low-density amorphous InGaZnO4 (5.53 g/cm³), Zn atom (bonded to 3 O; to 4 O without the defect; 2.13 Å from the defect) at an O vacancy (charge +2; the missing O was bonded to 2 Ga and 3 Zn; nearest metals Zn at 2.1 Å, Ga at 2.2 Å, Zn at 2.4 Å, Zn at 2.4 Å and Ga at 2.8 Å) by r²SCAN (remark: not checked against measurements; a learned potential made the glass; includes a lasting rearrangement of the glass; without the cell's charged background, about 0.2 eV higher per unit of positive charge; with the core hole its sign may differ) → Zn 1s binding energy shift in the initial-state approximation, relative to the Zn mean in the pristine film 0.97 eV, initial-state zinc 1s core-electron binding energy minus that of the same atom without the defect 0.58 eV